Calculated properties

| Compound | Method | Remark | Calculated Tauc gap energy E<sub>T</sub> [eV] |
|---|---|---|---|
| a-P<sub>13</sub>Te<sub>87</sub> | r²SCAN with HSE06's shift | a learned potential made the glass; this method failed a lab check: Tauc gap, between like materials | 0.515 |